Calculated properties

r2SCAN+rVV10 run on OH-terminated α-cristobalite SiO₂(101) with 4.9 single Si-OH groups per nm², band of the Si-O stretch of OH bonded to Si (mixed with the motion of the slab's own bonds; bend of OH bonded to Si; the higher in wavenumber of 2 such; one mode per cell), computational cell 1.6 nm² in area (remark: such values missed their lab check in r2SCAN+rVV10) finished: harmonic normal-mode frequency = 953 cm⁻¹
PBEsol at r2SCAN's lattice run on 4H-SiC in P63mc, C on Si's site next to Cl on C's site, 4H polytype, charge +3, Cs symmetry, local vibrational mode: the highest of 4 (remark: may lie within the host's longitudinal optical band) finished: mode frequency (harmonic) = 1024 cm⁻¹
rev-vdW-DF2 run on hydroxylated monoclinic HfO2(-111), with 2.3 terminal OH and 2.3 bridging OH per nm², band of the antisymmetric Hf-O stretch of O bonded to three Hf (mixed with the skeletal bend at Hf bonded to Br and six O; one mode per cell) at the reacting site after the step O-H* + HfBr4 → O-HfBr3* + HBr, 1.3 nm² cell (remark: such values missed their lab check in r2SCAN+rVV10; the product may have lower forms) finished: harmonic normal-mode frequency = 646 cm⁻¹
r2SCAN+rVV10 run on β-Si₃N₄(0001) (NH₂: 6.0 nm⁻², NH: 6.0 nm⁻²), gain peak (mostly the antisymmetric C-H stretch of CH3 bonded to Si) in the infrared difference spectrum (after less before, reacting groups only, field normal to the surface, 20 cm-1 line width) of the step N-H* + SiMe2(NMe2)2 → N-SiMe2(NMe2)* + HNMe2, computational cell 1.5 nm² in area (remark: such values missed their lab check in r2SCAN+rVV10; the product may have lower forms) finished: harmonic normal-mode frequency = 3089 cm⁻¹
r2SCAN+rVV10 run on Ge(100)-(2×1) with coadsorbed SH and H (one pair per dimer, all SH along one edge of the dimer row), band of the torsion of SH bonded to Ge (one mode per cell), computational cell 1.3 nm² in area finished: harmonic normal-mode frequency = 313 cm⁻¹, harmonic frequency with H replaced by D = 227 cm⁻¹
r2SCAN+rVV10 run on hydroxylated monoclinic ZrO2(-111), with 4.5 bridging OH per nm², band of the O-H stretch of OH bonded to two Zr (the higher in wavenumber of 2 such; one mode per cell) at the reacting site after the step O-H* + MoO2Cl2 → O-MoO2Cl* + HCl, 1.3 nm² cell (remark: such values missed their lab check in r2SCAN+rVV10; the product may have lower forms) finished: harmonic normal-mode frequency = 3832 cm⁻¹, band position with Morse anharmonic correction = 3646 cm⁻¹, harmonic frequency with H replaced by D = 2790 cm⁻¹
DFT (PBEsol) run on Si(100)-(2×1) with coadsorbed OH and H (one pair per dimer, all OH along one edge of the dimer row), band of the O-H stretch of OH bonded to Hf and Si (one mode per cell) at the reacting site after the step O-H* + HfCl4 → O-HfCl3* + HCl, computational cell 1.2 nm² in area (remark: the product may have lower forms) finished: harmonic normal-mode frequency = 3461 cm⁻¹
ωB97X-D3(BJ) run on gaseous P(O)H2, name: dihydridooxophosphorus finished: harmonic vibrational wavenumber (mode 1 of 6, in increasing order) = 799 cm⁻¹, harmonic vibrational wavenumber (mode 2 of 6, in increasing order) = 846 cm⁻¹, harmonic vibrational wavenumber (mode 3 of 6, in increasing order) = 1127 cm⁻¹, harmonic vibrational wavenumber (mode 4 of 6, in increasing order) = 1190 cm⁻¹, harmonic vibrational wavenumber (mode 5 of 6, in increasing order) = 2386 cm⁻¹, harmonic vibrational wavenumber (mode 6 of 6, in increasing order) = 2425 cm⁻¹
DFT (r2SCAN) run on wurtzite zinc(II) oxide, Zn-site Mg neighboring H in an interstitial position, charge +1, Cs symmetry, local vibrational mode: the highest of 7 found about its light atoms, mainly a stretch of O-H finished: mode frequency (harmonic) = 3692 cm⁻¹, harmonic wavenumber with deuterium substituted for the hydrogen atom of the defect = 2685 cm⁻¹, harmonic wavenumber after ¹⁶O → ¹⁸O isotopic substitution of one oxygen atom 0.97 Å from the defect's hydrogen = 3680 cm⁻¹
PBEsol at r2SCAN's lattice run on alpha-gallium(III) nitride, Ga-site Fe neighboring Ga-site Si, charge +1, C1 symmetry, local vibrational mode: the 2nd highest of 7 (remark: may lie within the host's longitudinal optical band) finished: mode frequency (harmonic) = 756 cm⁻¹
RPBE at r2SCAN's lattice run on hafnon (hafnium orthosilicate), O-site N neighboring H in an interstitial position, charge +2, C1 symmetry, local vibrational mode: the highest of 4, mainly a stretch of N-H finished: mode frequency (harmonic) = 3214 cm⁻¹
RPBE at r2SCAN's lattice run on sapphire (aluminum oxide), Al-site C neighboring O-site C, charge +3, C1 symmetry, local vibrational mode: the highest of 4, shared by the defect's C and C (remark: its lab check passed, but had no case like this; the structure may be metastable in r2SCAN) finished: mode frequency (harmonic) = 1293 cm⁻¹